[N12] monoclinic VIr2Te4Se2 [Cm]: N(E) within ~0.4 eV of EF = 0.555 states/eV per atom, spin polarisation in the vicinity of the Fermi level = 25.65 %, largest local spin magnetic moment μ_spin = 1.398 μ_B
[r²SCAN+D3(BJ)] CaMg3Zn [P21/m] (remark: doubtful: it includes the strain energy of another functional's geometry): E_form = -0.11 eV per atom